First-principles data

r2SCAN+D3(BJ) predicts that monoclinic ordered H2Mg0.5Cd0.5O2 (space group No. 12) has a volume per atom of 8.8 Å^3/atom.
LAK gives Heusler Fe2MnSi (remark: doubtful: it includes the strain energy of another functional's geometry) a heat of formation of 0.22 eV per atom.
PW91 predicts that a nanosheet of SnSe (remark: doubtful: the cell's symmetry or starting geometry may have kept it from a lower structure) has a minimum optical phonon frequency ω_min at the Γ point (imaginary modes negative) of -32.48 cm⁻¹.
SevenNet-0 (machine-learned potential) gives MgCo6Ge6 (space group P6/mmm) (+1% biaxial strain in the (10-10) plane, other dimensions held) an energy relative to the unstrained structure of 3.054 meV/atom and a mean in-plane stress σ_∥ (positive = tensile) of 3.591 GPa.